monoclinic TlCrF₄ [C2/c, monoclinic]; r2SCAN+U; volume: 15 Å³/atom
monoclinic Na₂Ba₆Si₄O₁₅ [P2₁/c, monoclinic]; DFT-r2SCAN; volume: 15 Å³/atom